Simulation summary

* polar Pca2₁ phase of Hf0.5Zr0.5O2 with 6.25 cat.% Al and 3.12 cat.% W, zero stress, single Zr15Hf14Al2WO64 SQS, lowest-energy unconstrained switching path found, 32 f.u. reversed: PBEsol (remark: not checked against measurements; may be too low; the saddle is unconfirmed) transition-state energy for polarization switching, relative to the initial polar state 19.3 meV per formula unit
* strontium-doped HfO2 in the polar Pca2_1 phase, Sr on 6.25% of cation sites with compensating V_O on 3.12% of O sites, ε = +2% (biaxial), (111) film, Hf30Sr2O62 SQS supercell, uniform P reversal, oxygen moving across the cation planes via a Pbcm structure: r²SCAN (remark: not checked against measurements; the polar phase is strongly distorted) transition-state energy for polarization switching, relative to the initial polar state 164.2 meV per formula unit, energy difference between the reversed and initial states at fixed dopant positions 3.5 meV per formula unit, spontaneous polarisation along c, taken as half the switched charge 73.6 μC cm⁻²
* scandium-doped Hf0.5Zr0.5O2 in the polar Pca2_1 phase, Sc on 12.5% of cation sites with compensating V_O on 3.12% of O sites, ε = -2% (biaxial), (001) film, Hf14Zr14Sc4O62 SQS supercell, uniform P reversal, oxygen moving across the cation planes via a Pbcm structure: PBEsol (remark: not checked against measurements; the polar phase is strongly distorted) transition-state energy for polarization switching, relative to the initial polar state 157.2 meV per formula unit, energy difference between the reversed and initial states at fixed dopant positions 17.9 meV per formula unit, spontaneous polarisation along c, taken as half the switched charge 75.4 μC cm⁻²
* polar Pca2₁ phase of HfO2 with 3.12 cat.% Y and 3.12 cat.% V, zero external stress, single Hf30YVO64 SQS cell, concerted ferroelectric switching via tetragonal geometry: r²SCAN+rVV10 (remark: not checked against measurements; the tetragonal structure is distorted) transition-state energy for polarization switching, relative to the initial polar state 55.3 meV per formula unit, energy difference between the reversed and initial states at fixed dopant positions -4.7 meV per formula unit, spontaneous polarisation along c, taken as half the switched charge 49.7 μC cm⁻²
* calcium- and zirconium-codoped wurtzite GaN, with 8.33% and 8.33% of cation sites occupied, respectively, (0001) thin film, in-plane biaxial strain 0%, one Ga40Ca4Zr4N48 quasirandom supercell, homogeneous ferroelectric switching along the path through the planar h-BN-like configuration: r²SCAN (remark: not checked against measurements) transition-state energy for polarization switching, relative to the initial polar state 431.5 meV per formula unit, energy difference between the reversed and initial states at fixed dopant positions 13.1 meV per formula unit, spontaneous polarisation along c, taken as half the switched charge 122.7 μC cm⁻²
* zinc- and zirconium-codoped wurtzite AlN, with 16.7% and 16.7% of cation sites occupied, respectively, (0001)-oriented film at -3% biaxial strain, single Al32Zn8Zr8N48 special quasirandom structure, lowest unconstrained polarization-switching path found for 48 formula units: HSE06 on r²SCAN+rVV10 geometries (remark: not checked against measurements) transition-state energy for polarization switching, relative to the initial polar state 58.2 meV per formula unit
* praseodymium-doped HfO2 in the polar Pca2_1 phase, Pr on 6.25% of cation sites with compensating V_O on 1.56% of O sites, zero stress, single Hf30Pr2O63 SQS, lowest-energy unconstrained switching path found, 32 f.u. reversed: LDA (remark: not checked against measurements) transition-state energy for polarization switching, relative to the initial polar state 44.4 meV per formula unit
* polar orthorhombic (Pca21) HfO2 with Al on 3.12% of the cation sites, Y on 3.12% of the cation sites and compensating vacancies on 1.56% of the O sites, stress-free, one quasi-random Hf30AlYO63 cell, lowest unconstrained path found for polarization reversal in 32 formula units: HSE06 on r²SCAN+rVV10 geometries (remark: not checked against measurements) transition-state energy for polarization switching, relative to the initial polar state 39.4 meV per formula unit
* yttrium-doped HfO2 in the polar Pca2_1 phase, Y on 6.25% of cation sites with compensating V_O on 1.56% of O sites, (111) epitaxial film, biaxial strain of -2%, alloy modelled by one Hf30Y2O63 SQS, spatially uniform switching where the spacer layers turn polar and the polar layers turn into spacers: PBEsol (remark: not checked against measurements) transition-state energy for polarization switching, relative to the initial polar state 55.8 meV per formula unit, energy difference between the reversed and initial states at fixed dopant positions 18.7 meV per formula unit, spontaneous polarisation along c, taken as half the switched charge 53.5 μC cm⁻²
* gadolinium-doped HfO2 in the polar Pca2_1 phase, Gd on 6.25% of cation sites with compensating V_O on 1.56% of O sites, ε = 0% (biaxial), (001) film, Hf30Gd2O63 SQS supercell, uniform P reversal, oxygen moving across the cation planes via a Pbcm structure: r²SCAN (remark: not checked against measurements) transition-state energy for polarization switching, relative to the initial polar state 173.7 meV per formula unit, energy difference between the reversed and initial states at fixed dopant positions 3.9 meV per formula unit, spontaneous polarisation along c, taken as half the switched charge 68.3 μC cm⁻²
* polar orthorhombic (Pca21) HfO2 with Ca on 3.12% of the cation sites and Nb on 6.25% of the cation sites, stress-free, one quasi-random Hf29Nb2CaO64 cell, uniform polarization reversal with oxygen crossing the cation planes, through Pbcm: r²SCAN+rVV10 (remark: not checked against measurements) transition-state energy for polarization switching, relative to the initial polar state 158.9 meV per formula unit, energy difference between the reversed and initial states at fixed dopant positions -0.6 meV per formula unit, spontaneous polarisation along c, taken as half the switched charge 67.6 μC cm⁻²
* strontium- and zirconium-codoped wurtzite GaN, with 12.5% and 12.5% of cation sites occupied, respectively, unstressed, one Ga36Sr6Zr6N48 SQS, uniform polarity inversion across the flat-layer hexagonal state: LDA (remark: not checked against measurements) transition-state energy for polarization switching, relative to the initial polar state 308.8 meV per formula unit, energy difference between the reversed and initial states at fixed dopant positions -5.3 meV per formula unit, spontaneous polarisation along c, taken as half the switched charge 119.9 μC cm⁻²
* strontium-doped Hf0.5Zr0.5O2 in the polar Pca2_1 phase, Sr on 3.12% of cation sites with compensating V_O on 1.56% of O sites, biaxially strained (-2%) (001) film, single Zr16Hf15SrO63 SQS, coherent polarization reversal through the tetragonal structure: PBEsol (remark: not checked against measurements) transition-state energy for polarization switching, relative to the initial polar state 52.0 meV per formula unit, energy difference between the reversed and initial states at fixed dopant positions 32.1 meV per formula unit, spontaneous polarisation along c, taken as half the switched charge 53.8 μC cm⁻²
* Hf0.75Zr0.25O2:Ge (Pca2₁, Ge on 3.12% of cation sites), zero stress, single Hf23Zr8GeO64 SQS, homogeneous polarization switching via Pbcm, O ions crossing the cation planes: LDA (remark: not checked against measurements) transition-state energy for polarization switching, relative to the initial polar state 154.6 meV per formula unit, energy difference between the reversed and initial states at fixed dopant positions -0.3 meV per formula unit, spontaneous polarisation along c, taken as half the switched charge 70.7 μC cm⁻²
* wurtzite ZnO with Cd on 8.33% of the cation sites, (0001) film at -1% biaxial strain, one quasi-random Zn44Cd4O48 cell, uniform polarization reversal through the layered hexagonal structure: r²SCAN (remark: not checked against measurements) transition-state energy for polarization switching, relative to the initial polar state 294.6 meV per formula unit, energy difference between the reversed and initial states at fixed dopant positions 0.0 meV per formula unit, spontaneous polarisation along c, taken as half the switched charge 87.1 μC cm⁻²
* barium-doped ZrO2 in the polar Pca2_1 phase, Ba on 6.25% of cation sites with compensating V_O on 3.12% of O sites, (111)-oriented film at 0% biaxial strain, single Zr30Ba2O62 special quasirandom structure, lowest unconstrained polarization-switching path found for 32 formula units: PBEsol (remark: not checked against measurements) transition-state energy for polarization switching, relative to the initial polar state 24.5 meV per formula unit
* w-ZnO:Be with Be at 8.33% of cation sites, (0001) thin film, in-plane biaxial strain +3%, one Zn44Be4O48 quasirandom supercell, homogeneous ferroelectric switching along the path through the planar h-BN-like configuration: r²SCAN (remark: not checked against measurements) transition-state energy for polarization switching, relative to the initial polar state 129.6 meV per formula unit, energy difference between the reversed and initial states at fixed dopant positions 0.1 meV per formula unit, spontaneous polarisation along c, taken as half the switched charge 75.1 μC cm⁻²
* polar orthorhombic (Pca21) ZrO2 with Y on 6.25% of the cation sites and Mo on 3.12% of the cation sites, stress-free, one quasi-random Zr29Y2MoO64 cell, uniform polarization reversal with the polar and spacer layers swapping roles: HSE06 on r²SCAN+rVV10 geometries (remark: not checked against measurements) transition-state energy for polarization switching, relative to the initial polar state 27.2 meV per formula unit
* gallium-doped ZrO2 in the polar Pca2_1 phase, Ga on 6.25% of cation sites with compensating V_O on 1.56% of O sites, (001) epitaxial film, biaxial strain of -1%, alloy modelled by one Zr30Ga2O63 SQS, spatially uniform switching where the spacer layers turn polar and the polar layers turn into spacers: PBEsol (remark: not checked against measurements) transition-state energy for polarization switching, relative to the initial polar state 32.3 meV per formula unit, energy difference between the reversed and initial states at fixed dopant positions 25.1 meV per formula unit, spontaneous polarisation along c, taken as half the switched charge 47.7 μC cm⁻²
* wurtzite AlN with Mg and Hf substituting for 12.5% and 12.5% of all cations, respectively, and successively filling neighboring (0001) planes, σ = 0, Al36Mg6Hf6N48 cell, lowest unconstrained +P → −P path found for 48 f.u.: r²SCAN+rVV10 (remark: not checked against measurements) transition-state energy for polarization switching, relative to the initial polar state 82.3 meV per formula unit
* polar Pca2₁ phase of HfO2 with 6.25 cat.% Sc and 6.25 cat.% V, zero stress, single Hf28Sc2V2O64 SQS, homogeneous polarization switching via Pbcm, O ions crossing the cation planes: HSE06 on r²SCAN+rVV10 geometries (remark: not checked against measurements) transition-state energy for polarization switching, relative to the initial polar state 168.7 meV per formula unit
* Sc,Cl-codoped polar orthorhombic Hf0.5Zr0.5O2 (Pca2₁) with Sc on 6.25% of cation sites and Cl on 3.12% of anion sites, no applied stress, Hf15Zr15Sc2O62Cl2 quasirandom supercell (one configuration), homogeneous reversal via polar-spacer layer interchange: PBEsol (remark: not checked against measurements) transition-state energy for polarization switching, relative to the initial polar state 80.5 meV per formula unit, energy difference between the reversed and initial states at fixed dopant positions 58.9 meV per formula unit, spontaneous polarisation along c, taken as half the switched charge 49.0 μC cm⁻²
* erbium-doped Hf0.5Zr0.5O2 in the polar Pca2_1 phase, Er on 6.25% of cation sites with compensating V_O on 1.56% of O sites, biaxially strained (+2%) (111) film, single Hf15Zr15Er2O63 SQS, coherent polarization reversal through the tetragonal structure: r²SCAN (remark: not checked against measurements) transition-state energy for polarization switching, relative to the initial polar state 31.0 meV per formula unit, energy difference between the reversed and initial states at fixed dopant positions 9.0 meV per formula unit, spontaneous polarisation along c, taken as half the switched charge 41.3 μC cm⁻²
* Sc,H-codoped polar orthorhombic Hf0.5Zr0.5O2 (Pca2₁) with Sc on 3.12% of cation sites and H on 1.56% of anion sites, zero stress, single Zr16Hf15ScO63H SQS, lowest-energy unconstrained switching path found, 32 f.u. reversed: HSE06 on r²SCAN+rVV10 geometries (remark: not checked against measurements) transition-state energy for polarization switching, relative to the initial polar state 65.0 meV per formula unit